First-principles data

## PtNiLa₂C in #123
DFT-r2SCAN results
La-site V_zz: -28.0 ×10²¹ V/m²
asymmetry parameter of the electric field gradient at La: 0.29
size of the La NMR quadrupolar coupling C_Q: 139 MHz
highest La NQR frequency: 29.6 MHz
Ni-site V_zz: -6.25 ×10²¹ V/m²
asymmetry parameter of the electric field gradient at Ni: 0.00

## Ru₄CaSi₂ in #65
DFT-r2SCAN results
electronic density of states at the Fermi level N(E_F): 0.31 per eV per atom

## Sn₅Ag₃Ba₂ in #115
DFT-r2SCAN results
per-atom electron population of the occupied Ba(5p) states: 6.0
occupied Ba 5p band centre relative to E_F: -14.34 eV
per-atom electron population of the occupied Ag(4d) states: 9.9
occupied Ag 4d band centre relative to E_F: -4.98 eV
per-atom electron population of the occupied Sn(5s) states: 1.6
occupied Sn 5s band centre relative to E_F: -7.25 eV

## MnN4H8Cl2 in C2/m
r²SCAN+rVV10 results
average spin moment m_s per Mn site including the moments it induces: 5 μ_B